DFT results

With rev-vdW-DF2, we obtain for the Al(acac)(CH<sub>3</sub>)/Rh(100) adsorption complex (acac: acetylacetonate) a shortest bond from adsorbate Al to surface Rh of 2.57 Å, a shortest bond from adsorbate C to surface Rh of 2.13 Å, a shortest bond from adsorbate O to surface Rh of 2.17 Å, a Al-C bond length within the adsorbate of 1.95 Å, a longest C-C bond length within the adsorbate of 1.51 Å and a Al-O bond length within the adsorbate of 1.86 Å.